PBEsol+SOC gives the (110) surface of MoGeSi in I4mm (4.6 Å film) a theoretical bandgap of 0.00 eV.
DFT-PBEsol predicts that a 2D sheet of Zr8S12TeSe3 has an ionisation energy of 5.74 eV.
DFT-PBE predicts that carbon on the nitrogen site (C_N) in Cu4SnN4 in #215 (12.5% C-doped) has a N(E) within ~0.4 eV of EF of 0.709 states/eV per atom.
AM05 predicts that the (001) surface of tetragonal WSi2 in I4/mmm (15.6 Å film) (remark: doubtful: it includes the strain energy of another functional's geometry) has a surface energy of 2.85 J/m².